SrCr6Ge6 [Amm2] | DFT (r2SCAN) | elastic constant C11 240 GPa | elastic constant C12 30.0 GPa | elastic constant C13 44.0 GPa | elastic constant C22 142 GPa | elastic constant C23 33.9 GPa | elastic constant C33 145 GPa
SrCa6Mg5 [Cmmm, no. 65] | DFT (r2SCAN) | elastic constant C11 45.9 GPa | elastic constant C12 2.5 GPa | elastic constant C13 21.5 GPa | elastic constant C22 42.9 GPa | elastic constant C23 21.0 GPa | elastic constant C33 25.6 GPa
Sc2HfP [Cmcm, no. 63] | DFT (r2SCAN) | elastic constant C11 194 GPa | elastic constant C12 55.4 GPa | elastic constant C13 66.2 GPa | elastic constant C22 148 GPa | elastic constant C23 54.4 GPa | elastic constant C33 194 GPa
YFeSi2 [P21/m, no. 11] | DFT (r2SCAN) | elastic constant C11 245 GPa | elastic constant C12 75.0 GPa | elastic constant C13 35.7 GPa | elastic constant C22 227 GPa | elastic constant C23 66.4 GPa | elastic constant C33 209 GPa